Computed values

crystal	case	functional	remark	log10 of the uptake rate ratio of Mo(110) to Si₃N₄ at 150 °C	log10 of the uptake rate ratio of Mo(110) to Si₃N₄ at 250 °C	log10 of the uptake rate ratio of Mo(110) to Si₃N₄ at 350 °C
bare Mo(110) vs. amorphous Si₃N₄ (4.3 nm⁻² NH₂, 4.3 nm⁻² NH)	initial uptake of dicarbonyl(methylcyclopentadienyl)(nitrosyl)molybdenum after the inhibitor (dimethylamino)trimethylsilane (100 Pa; a full layer wherever it stays), precursor supplied at 10 Pa	transition-state theory on rev-vdW-DF2//r²SCAN+rVV10 (no better than guessing on published processes)	this method missed its lab check on sticking probabilities; first steps on ideal surfaces, not a film's selectivity; one patch of a glass that a learned potential made; the slab has a lower form; this approach missed its lab check on selectivity; uptake on Mo(110) is rough	6.1	4.9	4.0